PBE+D3(BJ) gives W2Mo2Se3Te5 [Pm] (+1% uniaxial strain along [010]) a lattice constant a of 6.123 Å, a lattice constant b of 3.430 Å, a lattice constant c of 12.98 Å, a density of 8.741 g/cm³, a mean distance to the nearest neighbour of 2.657 Å and a shortest distance from Se to its first shell of neighbours of 2.531 Å.
PBE predicts that tantalum niobium oxide (Ta₃NbO₈) [P2/m] has a lattice constant a of 4.980 Å, a lattice constant b of 2.904 Å, a lattice constant c of 9.972 Å, a density of 8.795 g/cm³, a mean distance to the nearest neighbour of 2.024 Å and a β of the conventional cell of 90.02 °.